Formula & Symmetry & experimental value & Functional & C44 [GPa] & Poisson's ratio (Hill) & Longitudinal wave speed c$_L$ in a polycrystal [km/s] & Transverse wave speed c$_T$ in a polycrystalline solid [km/s] & θ$_D$ from elastic constants [K] \\
\hline
trigonal Mg$_2$Zn$_2$S$_3$Te & P3m1 & - & PET-OMat-S (machine-learned potential) & 17.88 & 0.315 & 4.776 & 2.482 & 286.8 \\
B1 niobium monocarbide & - & C44 150 GPa (rock salt, single crystal), Poisson's ratio 0.22 (298 K), Debye temperature 761 K (calorimetric, per gram-atom of alloy, low-temperature heat capacity) & GGA-PBE & 165.7 & 0.226 & 8.595 & 5.112 & 751.8 \\